{"formula": "HBr/In₂O₃(111) (bixbyite phase, coverage 1.7 nm⁻², clean starting surface)", "case": "lateral cell area of 1.78 nm²", "xc": "r²SCAN+rVV10", "mean Bader charge before modification of surface In bonded to 1 Br of the added atoms [e]": 1.89, "mean Bader charge of surface In bonded to 1 added Br, after modification [e]": 1.91, "avg. In-O back bond length, surface before modification, intact bonds, surface In with 1 added Br [angstrom]": 2.152, "average backbond length to O after the modification for surface In bound to 1 of the added Br (intact backbonds only) [angstrom]": 2.187}
{"formula": "initially clean Si(100)-p(2×2) with buckled dimers after adsorption of 6.8 Cl atoms per nm²", "case": "lateral cell area of 1.18 nm²", "xc": "r²SCAN+rVV10", "mean Bader charge before modification of surface Si bonded to 1 Cl of the added atoms [e]": -0.01, "mean Bader charge of surface Si bonded to 1 added Cl, after modification [e]": 0.74, "mean d(Si–Si) of intact back bonds, pre-modification, surface Si receiving 1 added Cl [angstrom]": 2.352, "final mean length of surviving Si–Si back bonds at surface Si coordinated by 1 added Cl [angstrom]": 2.377}